Simulation summary

Compound & Symmetry & Case & Theory & Remark & Result \\
\hline
Pt2ZrHfSe8 & C2/m & - & PBE+D3(BJ) & - & ρ 8.018 g cm⁻³; average nearest-neighbour interatomic distance 2.578 Å; unit-cell edge length a 11.78 Å; unit-cell edge length b 7.496 Å; c-axis lattice parameter 8.254 Å; conventional unit cell angle β 132.8 deg \\
Sn2Si3CGe4 & Cm & - & GGA-PBE & - & unit-cell edge length a 20.66 Å; unit-cell edge length b 3.898 Å; c-axis lattice parameter 5.592 Å; ρ 4.766 g cm⁻³; average nearest-neighbour interatomic distance 2.293 Å; conventional unit cell angle β 105.0 deg \\
In7GaAs8 & Pmm2 & N substituting for As (site 5 of 6), 1 in 16 & r²SCAN & - & substitution energy E_sub 1.93 eV \\
BeSnS2 & Cm & sheet, 1-layer slab & r2SCAN+D3(BJ) & doubtful & ionisation energy 6.12 eV \\